| crystal | theory | remark | valence offset (film less substrate) [eV] | conduction offset (film less substrate) [eV] |
|---|---|---|---|---|
| F-43m TiCoSb(110)/F-43m NbFeSb(110) | r2SCAN+rVV10 with HSE06 band edges | - | -0.0964 | 0.0477 |
| F-43m ZnTe(100)/I-42m Cu₂CdSiTe₄(001) | r2SCAN+rVV10 with HSE06 band edges | - | 0.335 | 1.23 |
| I41/a BaWO4(001) on Cmcm BaZnOS(010) | r2SCAN+rVV10 with HSE06 band edges | - | -2.08 | 0.761 |
| Pm-3m KMgF₃(110)/F-43m SiGe(110) | r2SCAN+rVV10 with HSE06 band edges | - | -7.40 | 1.39 |
| P2₁/m V₂O₅(001)/I4₁/amd GdVO₄(100) | r2SCAN+rVV10 with HSE06 band edges | 4f levels left out | -1.59 | -3.21 |
| P-3m1 MgI₂(0001)/P2₁ Te₂O₅(10-1), lattice match 2 | r2SCAN+rVV10 with HSE06 band edges | - | 1.64 | 2.44 |
| Fm-3m Ar(110)/R-3 MgPdF₆(01-12), lattice match 2 | r2SCAN+rVV10 with HSE06 band edges | - | -0.184 | 5.99 |
| Fm-3m SrTe(100)/P2₁/c HfO₂(11-1) | r2SCAN+rVV10 with HSE06 band edges | - | 2.98 | -0.489 |
| P-3m1 SnS₂(0001)/Cmc2₁ K₂S₃(110) | r2SCAN+rVV10 with HSE06 band edges | - | -1.48 | -1.57 |
| F-43m ZnSe(110) on Amm2 KNbO3(010) | r2SCAN+rVV10 with HSE06 band edges | - | 3.17 | 2.22 |
| R-3c Al₂O₃(0001)/C2/c Y₂SiO₅(11-1) | r2SCAN+rVV10 with HSE06 band edges | - | -0.0803 | 1.56 |
| P6₃/mmc MoS₂(0001)/R-3c InF₃(01-12) | r2SCAN+rVV10 with HSE06 band edges | - | 4.74 | -0.248 |